DFT results

We ran MEAM (force field) on Mn2CoNi in Pmmm (+1.5% biaxial strain in the (100) plane) and found that its strain-induced change in total energy is 4.423 meV/atom and its ⟨σ<sub>∥</sub>⟩ (tension positive) is 4.030 GPa. We ran GGA-PBE on CaMgF<sub>4</sub> in Pmn2<sub>1</sub> and found that its cell length a is 3.570 angstrom, its cell length b is 5.816 angstrom, its c-axis lattice parameter is 6.741 angstrom, its ρ is 3.330 g cm⁻³, its average distance from each atom to its closest neighbor is 2.120 angstrom and its closest interatomic contact involving magnesium is 1.938 angstrom. We ran MACE-MPA-0 (machine-learned potential) on Ga3AlN3P in P3m1 (remark: without LO-TO splitting) and found that its ω<sub>max</sub>(Γ) is 634 cm⁻¹. We ran GGA-PBEsol on Zn<sub>4</sub>S<sub>2</sub>SeTe in Pmm2 (ε<sub>biax</sub> = -3% in the (010) plane, all other strains zero) (remark: without LO-TO splitting) and found that its ω<sub>max</sub>(Γ) is 328 cm⁻¹. When AlB<sub>3</sub>As<sub>4</sub> in P-43m is calculated with HSE06@PBE, the calculated minimum direct band gap is 1.576 eV. We ran r2SCAN meta-GGA on Al<sub>2</sub>MnCu in P4/mmm and found that its net magnetic moment μ is 0.69 μB per atom. When CaSiO<sub>3</sub> in Pm-3m (cell parameters taken from PbSiO<sub>3</sub>) is calculated with GGA-PBEsol, the incompressibility is 141 GPa. As measured, unstrained CaSiO3 (cubic perovskite, Pm-3m) has a bulk modulus of 236 GPa (300 K, isothermal, compression). We ran r2SCAN meta-GGA on Al<sub>2</sub>NP in P3m1 ((10-10) in-plane biaxial strain of -2.25%) and found that its strain-induced change in total energy is 12.89 meV/atom and its ⟨σ<sub>∥</sub>⟩ (tension positive) is -6.202 GPa.